Simulation summary

When Ge–Ge bond scission in GeH(OH)2-GeH3 (Ge cluster model) by aqueous HF2⁻ in the presence of NH4⁺ (3 further explicit waters, etchant at 1 mol/L, its parts already together, associative path) is calculated with ωB97M-V/C-PCM//B3LYP-D4 (remark: this method missed its lab check; ωB97M-V's barriers for Ge and SiGe are far above those from measured etch rates), the Gibbs energy barrier at 25 °C (largest rise from the reactants or any minimum reached first) is 129.9 kJ/mol and the log10 of the Eyring rate per bond in s⁻¹ (25 °C, 1 mol/L of preassociated etchant) is -10.0.

We ran DFT-HSE06 on an O vacancy near the interface of Hf0.5Zr0.5O2/SiO2 on Si(001) (3.6 Å into the amorphous Hf0.5Zr0.5O2 from interface 2, the first interface of SiO2 with Hf0.5Zr0.5O2, at a site bonded to 1 Hf + 3 Zr, Fermi level at the VBM of Si, against O2 molecules) (remark: one site in one model; a nearby site is lower; a lower state of another sort isn't counted; not checked against measurements) and found that its formation energy (charge +1) is 4.42 eV.

When an O atom (bonded to 3 In; 3.32 Å from the defect) at an O vacancy (charge +2; the missing O was bonded to 2 In and 1 Zn; nearest metals Zn at 1.9 Å, In at 2.2 Å, In at 2.3 Å, In at 3.2 Å and In at 3.5 Å) in amorphous phase of In-Ga-Zn-O with 10:1:1 cation stoichiometry is calculated with LAK on r2SCAN geometries (remark: such values missed their lab check; a learned potential made the glass), the quadrupole coupling C_Q of ¹⁷O is 2.55 MHz.

When missing O atom near the interface of amorphous ZrO2 with amorphous SiO2 (0.3 Å into the amorphous SiO2 from interface 2, at a site bonded to 1 Si + 2 Zr) is calculated with TASK (remark: one site in one model; includes a wider rearrangement of the stack; the same calculation in HSE06 missed its lab check), the transition level above valence band of amorphous ZrO2 (+2/0) is 3.90 eV.

When the gas-phase dissociative electron attachment e⁻ + Mg(EtCp)F → MgF + EtCp⁻ is calculated with CCSD(T)//ωB97X-D3(BJ) (remark: not checked against measurements), the thermochemical threshold energy at 0 K is 1.80 eV.

We ran DFT-HSE06 on a Mg–Be defect pair (Mg_Si–Be_Si) in 4H-carborundum (4H polytype, charge -1, spin 1/2, on the hexagonal site of Si and the hexagonal site of Si, about C1 symmetry, nucleus: C with 3 Si at 1.85 to 1.87 Å and 1 Mg at 2.17 Å, with the most spin) (remark: may be spin-contaminated) and found that its principal ¹³C hyperfine value (smallest in size) is -2.70 MHz, its principal ¹³C hyperfine value (middle in size) is -3.44 MHz, its principal ¹³C hyperfine value (largest in size) is 145 MHz and its core-polarization part of the isotropic ¹³C hyperfine coupling is -57.1 MHz.

When K impurity in titanium diboride (space group P6/mmm) (rich limits set by the pure elements or spontaneous vacancies, ignoring other compounds) is calculated with optB86b-vdW on r2SCAN geometries (remark: the same calculation in r2SCAN missed its lab check; may not be converged with the cell's size; this route is in doubt), the equilibrium activation energy of diffusion by Ti vacancies, from its most stable site (Ti-rich) is 10.54 eV and the equilibrium activation energy of diffusion by Ti vacancies, from its most stable site (B-rich) is 7.25 eV.

We ran DFT-HSE06 on an O-vacancy complex (V_C–O_C) in diamond (carbon) (charge +1, spin 1/2, about Cs symmetry, nucleus: C with 4 C at 1.54 to 1.56 Å, 2.43 Å from the atom with the most spin, mean of 2 alike) (remark: may be spin-contaminated) and found that its isotropic ¹³C hyperfine coupling a is 28.5 MHz, its axial ¹³C hyperfine coupling b (A∥ = a + 2b) is 4.54 MHz, its net spin on the atom (in its Voronoi cell) is 0.034 electrons, its net s spin on the atom (in its PAW sphere) is 0.004 electrons and its net p spin on the atom (in its PAW sphere) is 0.022 electrons.

When a Ge dangling bond (O_3≡Ge•) near the nitrided GeO2/Ge(001) interface (5.1 Å into the amorphous GeO2 from interface 1, total charge 0, reaction: Ge• + H2O → Ge-OH + H) is calculated with HISS (remark: one path at one site in one model; the released atom ends up bonded, not free; an end point may not be fully relaxed; the path dips below its end; not checked against measurements), the energy of the final state relative to the neutral dangling bond alone and H2O in the gas is -0.14 eV.

We ran RPBE//rev-vdW-DF2 on cyclo[C(O)CH2CH2CCHCH2CH2CH]* on Pt(111) (remark: the same calculation in rev-vdW-DF2 missed its lab check) and found that its formation energy (against H2O(g), CH4(g) and H2(g)) is 10.72 eV.

When the reaction Si-O + H2 → Si-H + H-O of one molecule with one Si-O bond in Zn2SiO4 glass (mean over 3 typical bonds) is calculated with PBE0-D3(BJ) on r2SCAN+rVV10 geometries (remark: the same calculation in r2SCAN+rVV10 missed its lab check on reaction energies; a learned potential made the glass; the search is unsure in glasses with a metal; reducing the cations instead may be far more favourable; many such bonds gave no path; at some sites the attacked bond doesn't fully break), the reaction energy (from the free gas and the empty glass, negative if favourable) is 1.08 eV.

When an In atom (bonded to 5 O; to 6 O without the defect; 3.99 Å from the defect) at interstitial H (charge -1; as a hydroxyl; nearest metals Ga at 2.6 Å, In at 2.6 Å, In at 2.6 Å, Ga at 3.1 Å and In at 3.2 Å) in amorphous In-Ga-O with In:Ga = 1:1 is calculated with DFT-r2SCAN (remark: not checked against measurements; a learned potential made the glass; it may ionize in a larger cell; metals trap two of the electrons, and in HSE06 such forms are almost never as stable as charge +1; includes a lasting rearrangement of the glass; without the cell's charged background, about 0.2 eV higher per unit of positive charge; with the core hole its sign may differ), the initial-state In 1s binding-energy shift (relative to its element's mean in the defect-free film) is 0.27 eV and the initial-state In 1s binding-energy shift (relative to the same atom without the defect) is 0.14 eV.

When the reaction Hf(MeCp)N* → Hf(MeCp)* + N* on Hf/N-terminated HfN(100) is calculated with rev-vdW-DF2 (remark: this method missed its lab check; the saddle has no imaginary mode on a rigid slab), the activation barrier from the adsorbed reactant is 2.67 eV.

We ran HSE06 on r2SCAN geometries on an O atom (bonded to 3 In and 1 Ga at 1.89 to 2.48 Å) in amorphous In-Ga-Zn oxide (In:Ga:Zn = 2:1:1) (defect-free, quenched sample 8) (remark: such values missed their lab check; a learned potential made the glass) and found that its quadrupole coupling C_Q of ¹⁷O is -3.81 MHz.

We ran harmonic transition-state theory on optB88-vdW//rev-vdW-DF2 on the surface reaction RhCl(CO)2(ads) → Rh(CO)2(ads) + Cl(ads) on Al/Rh-terminated RhAl(110) initially covered with CH3 at 5.9 per nm² (1.01 nm² cell) (remark: the same calculation in rev-vdW-DF2 missed its lab check on clean surfaces' barriers; it may split as it lands; no saddle, as the path falls straight to the products; may be too fast, as any rise to the separated fragments isn't counted) and found that its log10 of the forward rate constant in s⁻¹ (200 °C) is 13.0, its log10 of the forward rate constant in s⁻¹ (300 °C) is 13.1 and its log10 of the forward rate constant in s⁻¹ (400 °C) is 13.1.

We ran r2SCAN+rVV10 on Zr(NMe2)4 adsorbed on amorphous HfO2 with 6.7 F per nm² (coverage 0.84 per nm², intact) (remark: one small patch, and a learned potential made the glass; the surface is metastable, as it has a lower form) and found that its shortest bond from adsorbate N to surface Hf is 2.39 Å, its shortest bond from adsorbate Zr to surface F is 2.27 Å, its largest change in Zr-N bond length on adsorption is 0.148 Å, its largest change in C-N bond length on adsorption is 0.035 Å and its largest change in C-H bond length on adsorption is -0.013 Å.

When the aqueous cleavage of the Ge-Si bond of GeH2-Si on an edge of a ten-atom cage cut from silicon and capped with H, as on a (100) face, with Si elsewhere (a cluster model of SiGe) by F⁻ (3 further explicit waters, etchant at 1 mol/L, direct path with no adduct) is calculated with ωB97M-V/C-PCM//B3LYP-D4 (remark: this method missed its lab check), the Gibbs energy of the reactant complex relative to the separated reactants (25 °C) is 43.9 kJ/mol, the Gibbs energy of the first transition state relative to the separated reactants (Ge-F forms, Ge-O forms and Ge-Si breaks, 25 °C) is 145.7 kJ/mol, the Gibbs energy of the intermediate relative to the separated reactants (with the bond broken and a new group on the center, 25 °C) is 143.2 kJ/mol, the Gibbs energy of the second transition state relative to the separated reactants (Ge-F breaks and H transfer, 25 °C) is 157.0 kJ/mol and the Gibbs energy of the product complex relative to the separated reactants (25 °C) is 76.2 kJ/mol.

When the vapor-phase oxidative addition (OA) step RhCl(CO)2 + SiHCl3 → RhH(SiCl3)Cl(CO)2 is calculated with collision-limit rate theory on ωB97M-V//ωB97X-D3(BJ) (remark: this method missed its lab check on rates; no saddle was found, and the real rate may be far lower; may be far slower at low pressure), the log10 of an upper bound on the rate constant in cm³ molecule⁻¹ s⁻¹ (100 °C, high-pressure limit) is -9.6, the log10 of an upper bound on the rate constant in cm³ molecule⁻¹ s⁻¹ (200 °C, high-pressure limit) is -9.6, the log10 of an upper bound on the rate constant in cm³ molecule⁻¹ s⁻¹ (300 °C, high-pressure limit) is -9.5 and the log10 of an upper bound on the rate constant in cm³ molecule⁻¹ s⁻¹ (400 °C, high-pressure limit) is -9.5.

We ran LC-ωPBE-D3(BJ)/SMD//B3LYP-D4 with no outer waters and a literature proton hydration energy on the electrode reaction [Ni(NH3)3(H2O)3]³⁺ + e⁻ ⇄ [Ni(NH3)3(H2O)3]²⁺ (aqueous) (remark: the same calculation in ωB97M-V/SMD missed its lab check; the method's mean absolute error on like measurements is 0.44 V) and found that its standard reduction potential vs SHE is 2.25 V.

We ran HSE06 on r2SCAN geometries on a Zn atom (bonded to 4 O; 3.38 Å from the defect) at an O vacancy holding two H (charge +2; as one H on metal and a hydroxyl; the missing O was bonded to 2 In and 1 Ga; nearest metals Ga at 1.8 Å, In at 2.1 Å, In at 2.5 Å, Ga at 2.9 Å and Zn at 3.1 Å) in amorphous phase of In-Ga-Zn-O with 2:3:1 cation stoichiometry (remark: such values missed their lab check; a learned potential made the glass) and found that its quadrupole coupling C_Q of ⁶⁷Zn is 10.1 MHz.

We ran r2SCAN on HSE06 geometries on a Na–Na defect pair (Na_Zn–Na_Zn) in B4 zinc monoxide (charge -1, spin 1/2, about Cs symmetry, nucleus: Zn with 4 O at 1.93 to 2.00 Å, 4.59 Å from the atom with the most spin, mean of 2 alike) and found that its quadrupole coupling eQVzz/h of ⁶⁷Zn is -8.04 MHz and its net spin on the atom (in its Voronoi cell) is 0.004 electrons.

We ran HISS on an O vacancy with added H near the interface of amorphous ZrO2 on amorphous Al2O3 (0.1 Å into the amorphous Al2O3 from interface 1) (remark: one site in one model; the defect moves or rebonds away from this site; includes a wider rearrangement of the stack; the same calculation in HSE06 missed its lab check) and found that its transition level above valence band of amorphous ZrO2 (+1/0) is 4.92 eV.

We ran ωB97M-V/SMD//B3LYP-D4 on the Si-N bond-breaking reaction in wet etching of silicon nitride (modeled as a Si(NH2)F2-N(SiH3)2 cluster) by aqueous HF2⁻ with NH4⁺ (3 further explicit waters, etchant at 1 mol/L, its parts already together, associative path) (remark: this method missed its lab check) and found that its Gibbs energy of the reactant complex relative to the separated reactants (25 °C) is 32.8 kJ/mol, its Gibbs energy of the first intermediate relative to the separated reactants (adduct, 25 °C) is -0.6 kJ/mol, its Gibbs energy of the second transition state relative to the separated reactants (H transfer, 25 °C) is 2.9 kJ/mol, its Gibbs energy of the second intermediate relative to the separated reactants (adduct, 25 °C) is -27.3 kJ/mol, its Gibbs energy of the third transition state relative to the separated reactants (Si-F forms, 25 °C) is -18.3 kJ/mol and its Gibbs energy of the third intermediate relative to the separated reactants (adduct, 25 °C) is -75.5 kJ/mol.

When an interstitial O at the 180° domain wall on (100) in polar orthorhombic (Pca21) Hf0.5Zr0.5O2 (with the tetragonal pattern reversed and the polar layers in register, cations ordered in planes that alternate along c, charge -2, defect at (0, 0, 0.5) of the non-polar parent's cell, one defect per 51 Å² of wall, wall moving with oxygen crossing the cation plane) is calculated with PBEsol on r2SCAN+rVV10 geometries (remark: not checked against measurements), the barrier for the same area of wall without the defect is 0.116 eV.

We ran r2SCAN on HSE06 geometries on a Tc-for-Ti substitution (Tc_Ti) in antiferrodistortive strontium titanium trioxide (charge +2, spin 1/2, about C1 symmetry, nucleus: O with 1 Tc at 1.82 Å, 1 Ti at 2.21 Å and 2 Sr at 2.73 Å, 1.82 Å from the atom with the most spin) (remark: some of the distortion may be the host's own; in a test radical the isotropic part was over 25% off the all-electron value) and found that its isotropic ¹⁷O hyperfine coupling a is 3.26 MHz and its axial ¹⁷O hyperfine coupling b (A∥ = a + 2b) is -2.15 MHz.

When Y at the Σ17 (530)[001] symmetric tilt boundary in bcc Mo (one solute atom per 0.87 nm²) is calculated with DFT-PBEsol (remark: only its sign in r2SCAN was checked against measurements), the Rice-Wang change in the work of separation per solute atom (negative if embrittling) (solute left where the cleavage finds it) is -1.21 eV.

When gaseous PtO(OH)2 (name: dihydroxooxoplatinum) is calculated with binary-encounter-Bethe (BEB) theory on G0W0 levels//ωB97X-D3(BJ) (remark: not checked against measurements), the peak total electron-impact ionization cross section is 11.5 Å² and the electron energy at the peak of the ionization cross section is 90 eV.

When the H-terminated Si(110) surface, one H atop each top Si atom, after I substitution of 2.4 H nm⁻² (1.25 nm² cell) is calculated with HSE06//r2SCAN+rVV10 (remark: r2SCAN+rVV10 missed its lab check on level shifts), the shift of the vacuum level from the unmodified surface (against the potential deep in the slab) is 0.43 eV.

We ran DFT-HSE06 on an Y–O defect pair (Y_Al–O_N) in wurtzite aluminium nitride (space group P63mc) (charge 0, spin 1/2, about C1 symmetry, nucleus: Al with 4 N at 1.85 to 1.90 Å, 5.37 Å from the atom with the most spin) (remark: this charge is never the stable one; the isotropic part lacks core polarization) and found that its principal ²⁷Al hyperfine value (smallest in size) is 13.3 MHz, its principal ²⁷Al hyperfine value (middle in size) is 13.6 MHz and its principal ²⁷Al hyperfine value (largest in size) is 15.6 MHz.

We ran DFT-PBEsol on cubic rocksalt (B1) ZnO with lithium and aluminum substituting 25% and 25% of the cations, respectively (stress-free, one quasi-random Zn24Li12Al12O48 cell) (remark: not checked against measurements) and found that its lattice constant a is 4.156 Å.

We ran rev-vdW-DF2 on an interstitial B atom just below the stepped (211) surface of rhodium (1.4 B atoms/nm², most stable site up to 2.15 Å deep) and found that its largest displacement of a host atom is 0.28 Å and its strain energy of the host lattice is 0.87 eV.

When one triplet O2 molecule in Ta2O5 glass (at one cell's lowest site, centred 2.51 Å from the nearest atom of the undisturbed glass, closest contact O to O 2.62 Å, at rest) is calculated with r2SCAN+rVV10 (remark: a learned potential made the glass; the search can miss sites where the gas takes an electron or reacts), the harmonic wavenumber of the guest with the glass held still (highest mode) is 1620 cm-1, the harmonic wavenumber of the guest with the glass held still (2nd highest mode) is 240 cm-1, the harmonic wavenumber of the guest with the glass held still (3rd highest mode) is 190 cm-1, the harmonic wavenumber of the guest with the glass held still (4th highest mode) is 140 cm-1, the harmonic wavenumber of the guest with the glass held still (5th highest mode) is 120 cm-1 and the harmonic wavenumber of the guest with the glass held still (6th highest mode) is 70 cm-1.